α-GeSe, isolated sheet, 3 layers by LDA -> hole mass (harmonic mean over directions) 0.291 m_e
ZrSSe (P3m1), sheet, 1 layer by r²SCAN -> hole mass (harmonic mean over directions) 0.232 m_e
Mg6AsP2Br3 (#155) by GGA-PBEsol -> hole mass (harmonic mean over directions) 0.546 m_e, shear modulus (Hill average) 13.35 GPa, Young's modulus (Hill average) 36.45 GPa, highest zone-centre vibration of the computed cell 301.8 cm⁻¹, energy of mixing from Mg2PBr and Mg2AsBr in the P-6m2 structure -1.016 meV/atom, Poisson's ratio (Hill average) 0.366
Mg2CdZnO4 (Cm) by WC (remark: doubtful) -> hole mass (harmonic mean over directions) 0.713 m_e
Al4SbPAs2 (#6) by WC -> hole mass (harmonic mean over directions) 0.254 m_e
NiHfO3 (#148) by PBEsol+U -> hole mass (harmonic mean over directions) 1.519 m_e, largest spin moment on one atom 1.801 μB
In6Se5S (Cm) by PBE+D3(BJ) -> hole mass (harmonic mean over directions) 0.129 m_e
HfZrS4 (#11), isolated sheet, 1 layer by vdW-DF -> hole mass (harmonic mean over directions) 0.262 m_e
SnGeSe2 (#26) by SCAN -> hole mass (harmonic mean over directions) 0.384 m_e
Ge5SiAsP5 (#8) by PBEsol+D3(BJ) -> hole mass (harmonic mean over directions) 0.262 m_e
Mg8ZnCdO10 (P2/m) by GGA-PBE -> hole mass (harmonic mean over directions) 1.125 m_e, energy of mixing from Mg4CdO5 and Mg4ZnO5 in the R-3m structure 10.63 meV/atom
In3GaSe2TeS (#157) by PBE+D3(BJ) -> hole mass (harmonic mean over directions) 0.159 m_e, energy of mixing from In3GaSe2S2 and In3GaSe2Te2 in the P3m1 structure -1.519 meV/atom
KRb3Ta4O12 (Cm) by GGA-PBEsol (remark: doubtful) -> hole mass (harmonic mean over directions) 5.438 m_e
Hf3SSe5 (#146), isolated sheet, 1 layer by r2SCAN+D3(BJ) -> hole mass (harmonic mean over directions) 0.210 m_e
SnGe2O6 (#5) by vdW-DF (remark: doubtful) -> hole mass (harmonic mean over directions) 5.491 m_e
glaserite-type K3NaSe2O8 (P-3m1) by GGA-PBEsol (remark: doubtful) -> hole mass (harmonic mean over directions) 5.682 m_e